Computed values

Crystal, Symmetry, Method, Remark, Alloy formation enthalpy from the Fm-3m parent compounds LaSe and LaO [meV atom⁻¹]
La2SeO, "P4/mmm, No. 123", LDA, doubtful: the cell and its end members may not have kept one structure, 405.8